An N atom (bonded to 2 C and W, and to Al of the surface) of intact adsorbed W(NtBu)2(NMe2)2 on a-Al2O3 with OH coverage of 7.2 nm⁻² (coverage 0.45 per nm²) was studied in HSE06 ΔSCF on r²SCAN+rVV10 geometries (remark: its lab check passed, but had no case like this; one small patch, and a learned potential made the glass; the surface is metastable, as it has a lower form; at best metastable, as a reacted form is lower), where its core-level N 1s binding energy (from the vacuum level of the adsorbate-free surface, calibrated to one measured line) equals 403.65 eV.